DFT results

Ga6 S1 Te5, nanosheet by PBE (remark: doubtful: the cell and its end members may not have kept one structure) => ΔE_mix vs. isostructural 2D GaS and 2D GaTe 12.52 meV per atom
ordered GaTe₀.₇₅S₀.₂₅, nanosheet by r2SCAN => ΔE_mix vs. isostructural 2D GaS and 2D GaTe 34.73 meV per atom